DFT results

Calculations on β-Ga₂O₃ (space group C2/m) doped with 3.2×10²¹ cm⁻³ Hf (8.33% substitution on the Ga sublattice) (ordered array of neutral impurities, 6 nearest-neighbor O, pure host's r2SCAN lattice, spin-orbit coupling neglected) with r²SCAN (remark: the same calculation in HSE06 missed its lab check) yield an E_F − E_V of 4.957 eV, an optical band gap widening of 2.007 eV, an optical m* for n-type carriers of 0.629 mₑ and an unscreened Drude plasma energy of 2.64 eV. With TASK on r²SCAN geometries, we obtain for R3m InGaZnO₄ with F substituted for 1.56% of the O atoms (7.7×10²⁰ cm⁻³) (crystal with Ga and Zn in separate layers, periodic array of neutral dopants, site beside 1 Ga and 3 Zn, at the undoped r2SCAN lattice, site symmetry 3m, no spin-orbit coupling) (remark: the same calculation in HSE06 missed its lab check; another form is close in energy, and other methods may prefer it) an E_F − E_V of 3.570 eV, an optical band gap widening of 0.902 eV, an optical m* for n-type carriers of 0.401 mₑ and an unscreened Drude plasma energy of 1.62 eV. Calculations on zinc-blende SiC (3C, F-43m) containing 7.6×10²⁰ Te atoms/cm³ in place of 1.56% of the C atoms (periodic neutral impurities, r2SCAN lattice of the undoped host, spin-orbit coupling neglected) with TASK on r²SCAN geometries (remark: the same calculation in HSE06 missed its lab check; the Fermi level is uncertain) yield an E_F − E_V of 2.327 eV. With LAK on r²SCAN geometries, we obtain for SnO₂ (P42/mnm) with a substitutional tantalum concentration of 1.1×10²¹ cm⁻³ (4.17% of the tin positions) (periodic neutral impurities, r2SCAN lattice of the undoped host, spin-orbit coupling neglected) (remark: the same calculation in HSE06 missed its lab check; the Fermi level is uncertain) an E_F − E_V of 3.510 eV and an optical band gap widening of 1.508 eV. Calculations on Fd-3m Ge_(1−x)Bi_x with x = 0.463% (2.0×10²⁰ substitutional Bi atoms per cm³) (periodic neutral impurities, r2SCAN lattice of the undoped host, spin-orbit coupling neglected, conduction band minimum taken at the L point) with LAK on r²SCAN geometries (remark: the same calculation in HSE06 missed its lab check; the sampled k-points may miss some valleys) yield an E_F − E_V of 0.911 eV, an optical band gap widening of 0.132 eV, an optical m* for n-type carriers of 0.161 mₑ and an unscreened Drude plasma energy of 1.32 eV. With TASK on r²SCAN geometries, we obtain for Fd-3m Ge_(1−x)As_x with x = 1.85% (8.1×10²⁰ substitutional As atoms per cm³) (periodic neutral impurities, r2SCAN lattice of the undoped host, spin-orbit coupling neglected, conduction band minimum taken at the L point) (remark: the same calculation in HSE06 missed its lab check; the Fermi level is uncertain; the sampled k-points may miss some valleys) an E_F − E_V of 1.197 eV and an optical band gap widening of 0.538 eV. Calculations on In₂O₃ (Ia-3) doped on In sites at an atomic ratio Ti/(Ti + In) = 6.25% (1.9×10²¹ cm⁻³) (uncharged dopants in a regular array, each next to 6 oxygen atoms, r2SCAN lattice as before doping, point symmetry 2 at the dopant, SOC ignored) with HSE06 on r²SCAN geometries (remark: this method missed its lab check; another form is close in energy, and other methods may prefer it) yield an E_F − E_V of 4.158 eV, an optical band gap widening of 1.597 eV, an optical m* for n-type carriers of 0.511 mₑ and an unscreened Drude plasma energy of 2.27 eV. With LAK on r²SCAN geometries, we obtain for Nb-doped β-Ga₂O₃ (C2/m, 2.5% of Ga sites substituted, 9.5×10²⁰ cm⁻³) (charge-neutral periodic doping, site bonded to 6 oxygen atoms, cell fixed to the undoped r2SCAN lattice, dopant site symmetry m, no spin-orbit interaction) (remark: the same calculation in HSE06 missed its lab check; dopant states pin the Fermi level, so the carrier count is an estimate) an E_F − E_V of 4.008 eV, an optical band gap widening of 0.766 eV, an optical m* for n-type carriers of 0.379 mₑ and an unscreened Drude plasma energy of 1.29 eV. With r²SCAN, we obtain for β-Ga2O3 (C2/m) with F on 1.67% of the O sites (9.5×10²⁰ cm⁻³) (periodic array of neutral dopants, site beside 3 Ga (1 of them tetrahedral), at the undoped r2SCAN lattice, site symmetry m, no spin-orbit coupling) (remark: the same calculation in HSE06 missed its lab check; another form is close in energy, and other methods may prefer it) an E_F − E_V of 3.942 eV, an optical band gap widening of 0.983 eV, an optical m* for n-type carriers of 0.427 mₑ and an unscreened Drude plasma energy of 1.75 eV. With LAK on r²SCAN geometries, we obtain for 3C-SiC (F-43m) with P on 3.12% of the Si sites (1.5×10²¹ cm⁻³) (periodic array of neutral dopants, at the undoped r2SCAN lattice, no spin-orbit coupling) (remark: the same calculation in HSE06 missed its lab check) an E_F − E_V of 2.701 eV, an optical m* for n-type carriers of 0.383 mₑ and an unscreened Drude plasma energy of 2.33 eV. With HSE06 on r²SCAN geometries, we obtain for SnO2 (P42/mnm) with Sb on 3.12% of the Sn sites (8.6×10²⁰ cm⁻³) (periodic array of neutral dopants, at the undoped r2SCAN lattice, no spin-orbit coupling) (remark: this method missed its lab check) an E_F − E_V of 3.779 eV, an optical band gap widening of 1.118 eV, an optical m* for n-type carriers of 0.355 mₑ and an unscreened Drude plasma energy of 1.83 eV. With HSE06 on r²SCAN geometries, we obtain for the F-43m phase of InAs with Si-for-In substitution at 6.25% of the In positions (doping level 1.1×10²¹ cm⁻³) (periodic doping, neutral charge state, lattice vectors held at pristine r2SCAN+rVV10 values, SOC off) (remark: this method missed its lab check; the sampled k-points may miss some valleys) an E_F − E_V of 1.727 eV, an optical band gap widening of 1.463 eV, an optical m* for n-type carriers of 0.255 mₑ and an unscreened Drude plasma energy of 2.45 eV. With TASK on r²SCAN geometries, we obtain for SnO2 (P42/mnm) with H on 2.08% of the O sites (1.1×10²¹ cm⁻³) (periodic array of neutral dopants, at the undoped r2SCAN lattice, no spin-orbit coupling) (remark: the same calculation in HSE06 missed its lab check; the Fermi level is uncertain) an E_F − E_V of 3.707 eV and an optical band gap widening of 1.249 eV. Calculations on Sn-substituted In₂O₃ (Ia-3, 3.12% of In atoms replaced, dopant density 9.5×10²⁰ cm⁻³) (uncharged dopants in a regular array, each next to 6 oxygen atoms, r2SCAN lattice as before doping, point symmetry -3 at the dopant, SOC ignored) with r²SCAN (remark: the same calculation in HSE06 missed its lab check; another form is close in energy, and other methods may prefer it) yield an E_F − E_V of 2.796 eV, an optical band gap widening of 1.163 eV, an optical m* for n-type carriers of 0.391 mₑ and an unscreened Drude plasma energy of 1.84 eV. Calculations on P63mc ZnO containing 2.6×10²¹ cm⁻³ of F_O substitutional defects (6.25% of O sites) (periodic neutral impurities, r2SCAN lattice of the undoped host, spin-orbit coupling neglected) with LAK on r²SCAN geometries (remark: the same calculation in HSE06 missed its lab check) yield an E_F − E_V of 2.979 eV, an optical band gap widening of 1.743 eV, an optical m* for n-type carriers of 0.589 mₑ and an unscreened Drude plasma energy of 2.49 eV. Calculations on W-doped β-Ga₂O₃ (C2/m, 2.5% of Ga sites substituted, 9.5×10²⁰ cm⁻³) (ordered array of neutral impurities, 6 nearest-neighbor O, pure host's r2SCAN lattice, spin-orbit coupling neglected) with r²SCAN (remark: the same calculation in HSE06 missed its lab check; dopant states pin the Fermi level, so the carrier count is an estimate) yield an E_F − E_V of 3.477 eV and an optical band gap widening of 0.511 eV. With HSE06 on r²SCAN geometries, we obtain for β-Ga2O3 (C2/m) with Ge on 2.5% of the Ga sites (9.5×10²⁰ cm⁻³) (periodic array of neutral dopants, site beside 4 O, at the undoped r2SCAN lattice, site symmetry m, no spin-orbit coupling) (remark: this method missed its lab check; another form is close in energy, and other methods may prefer it) an E_F − E_V of 5.044 eV, an optical band gap widening of 0.907 eV, an optical m* for n-type carriers of 0.405 mₑ and an unscreened Drude plasma energy of 1.80 eV. Calculations on germanium (space group Fd-3m) with a substitutional arsenic concentration of 1.4×10²¹ atoms/cm³ (3.12 at.%) (periodic neutral impurities, r2SCAN lattice of the undoped host, spin-orbit coupling neglected, conduction band minimum taken at the L point) with HSE06 on r²SCAN geometries (remark: this method missed its lab check; the Fermi level is uncertain; the sampled k-points may miss some valleys) yield an E_F − E_V of 1.191 eV and an optical band gap widening of 0.535 eV. With TASK on r²SCAN geometries, we obtain for the F-43m phase of InAs with S-for-As substitution at 6.25% of the As positions (doping level 1.1×10²¹ cm⁻³) (periodic doping, neutral charge state, lattice vectors held at pristine r2SCAN+rVV10 values, SOC off) (remark: the same calculation in HSE06 missed its lab check; the sampled k-points may miss some valleys) an E_F − E_V of 1.973 eV, an optical band gap widening of 1.456 eV, an optical m* for n-type carriers of 0.274 mₑ and an unscreened Drude plasma energy of 2.37 eV. With HSE06 on r²SCAN geometries, we obtain for 4H-SiC (P63mc) with As on 1.56% of the C sites (7.6×10²⁰ cm⁻³) (periodic array of neutral dopants, site beside 4 Si (hexagonal), at the undoped r2SCAN lattice, site symmetry 3m, no spin-orbit coupling) (remark: this method missed its lab check; another form is close in energy, and other methods may prefer it; the Fermi level is uncertain) an E_F − E_V of 3.310 eV. Calculations on Te-doped InAs (F-43m, 6.6×10²⁰ cm⁻³, 3.7% of As sites substituted) (periodic doping, neutral charge state, lattice vectors held at pristine r2SCAN+rVV10 values, SOC off) with TASK on r²SCAN geometries (remark: the same calculation in HSE06 missed its lab check; the sampled k-points may miss some valleys) yield an E_F − E_V of 1.945 eV, an optical band gap widening of 1.410 eV, an optical m* for n-type carriers of 0.265 mₑ and an unscreened Drude plasma energy of 1.85 eV. With TASK on r²SCAN geometries, we obtain for β-Ga2O3 (C2/m) with Cl on 1.11% of the O sites (6.3×10²⁰ cm⁻³) (periodic array of neutral dopants, site beside 3 Ga (1 of them tetrahedral), at the undoped r2SCAN lattice, no spin-orbit coupling) (remark: the same calculation in HSE06 missed its lab check) an E_F − E_V of 4.811 eV, an optical band gap widening of 0.760 eV, an optical m* for n-type carriers of 0.406 mₑ and an unscreened Drude plasma energy of 1.47 eV. Calculations on crystalline InGaZnO₄ (R3m) at a substitutional Ge doping level of 3.1×10²¹/cm³ (Ga-site fraction 25%) (Ga and Zn on separate crystal planes, periodically arranged neutral dopants, cell fixed to the undoped r2SCAN one, spin-orbit interaction omitted) with TASK on r²SCAN geometries (remark: the same calculation in HSE06 missed its lab check; the Fermi level is uncertain) yield an E_F − E_V of 4.275 eV and an optical band gap widening of 1.613 eV. Calculations on InGaZnO4 (R3m) with H on 1.56% of the O sites (7.7×10²⁰ cm⁻³) (crystal with Ga and Zn in separate layers, periodic array of neutral dopants, site beside 1 Ga and 3 Zn, at the undoped r2SCAN lattice, no spin-orbit coupling) with LAK on r²SCAN geometries (remark: the same calculation in HSE06 missed its lab check; the Fermi level is uncertain) yield an E_F − E_V of 2.989 eV and an optical band gap widening of 1.019 eV. With LAK on r²SCAN geometries, we obtain for F-substituted In₂O₃ (Ia-3, 2.08% of O atoms replaced, dopant density 9.5×10²⁰ cm⁻³) (periodic neutral impurities, r2SCAN lattice of the undoped host, spin-orbit coupling neglected) (remark: the same calculation in HSE06 missed its lab check) an E_F − E_V of 3.031 eV, an optical band gap widening of 1.130 eV, an optical m* for n-type carriers of 0.394 mₑ and an unscreened Drude plasma energy of 1.83 eV. Calculations on P-doped SiGe (F-43m, 2.2×10²⁰ cm⁻³, 0.926% of Ge sites substituted) (chemically ordered alloy, periodic neutral impurities, r2SCAN lattice of the undoped host, spin-orbit coupling neglected) with TASK on r²SCAN geometries (remark: the same calculation in HSE06 missed its lab check) yield an E_F − E_V of 1.187 eV, an optical m* for n-type carriers of 0.314 mₑ and an unscreened Drude plasma energy of 0.977 eV. Calculations on Sb-doped SiGe (F-43m, 2.2×10²⁰ cm⁻³, 0.926% of Si sites substituted) (chemically ordered alloy, periodic neutral impurities, r2SCAN lattice of the undoped host, spin-orbit coupling neglected) with r²SCAN (remark: the same calculation in HSE06 missed its lab check) yield an E_F − E_V of 0.870 eV, an optical m* for n-type carriers of 0.321 mₑ and an unscreened Drude plasma energy of 0.966 eV. Calculations on Si-doped GaAs (F-43m, 6.9×10²⁰ cm⁻³, 3.12% of Ga sites substituted) (periodic neutral impurities, r2SCAN lattice of the undoped host, spin-orbit coupling neglected) with HSE06 on r²SCAN geometries (remark: this method missed its lab check; the sampled k-points may miss some valleys) yield an E_F − E_V of 1.942 eV, an optical band gap widening of 0.693 eV, an optical m* for n-type carriers of 0.197 mₑ and an unscreened Drude plasma energy of 2.19 eV. With r²SCAN, we obtain for crystalline InGaZnO₄ (R3m) at a substitutional Si doping level of 1.4×10²¹/cm³ (Ga-site fraction 11.1%) (Ga and Zn on separate crystal planes, periodically arranged neutral dopants, cell fixed to the undoped r2SCAN one, spin-orbit interaction omitted) (remark: the same calculation in HSE06 missed its lab check) an E_F − E_V of 3.082 eV, an optical band gap widening of 1.346 eV, an optical m* for n-type carriers of 0.471 mₑ and an unscreened Drude plasma energy of 2.00 eV. Calculations on As-doped 4H-SiC (P6₃mc, 1.3×10²¹ cm⁻³, 2.78% of C sites substituted) (periodically repeated neutral dopants, h site coordinated by 4 Si, r2SCAN lattice constants of the pristine host, site symmetry 3m, no SOC) with TASK on r²SCAN geometries (remark: the same calculation in HSE06 missed its lab check; another form is close in energy, and other methods may prefer it) yield an E_F − E_V of 3.062 eV, an optical m* for n-type carriers of 0.433 mₑ and an unscreened Drude plasma energy of 2.07 eV. With HSE06 on r²SCAN geometries, we obtain for P-doped SiGe (F-43m, 8.7×10²⁰ cm⁻³, 3.7% of Ge sites substituted) (chemically ordered alloy, periodic neutral impurities, r2SCAN lattice of the undoped host, spin-orbit coupling neglected) (remark: this method missed its lab check; the Fermi level is uncertain) an E_F − E_V of 1.325 eV. Calculations on zinc-blende SiC (3C, F-43m) containing 4.5×10²⁰ P atoms/cm³ in place of 0.926% of the Si atoms (periodic neutral impurities, r2SCAN lattice of the undoped host, spin-orbit coupling neglected) with TASK on r²SCAN geometries (remark: the same calculation in HSE06 missed its lab check) yield an E_F − E_V of 2.288 eV, an optical m* for n-type carriers of 0.309 mₑ and an unscreened Drude plasma energy of 1.41 eV.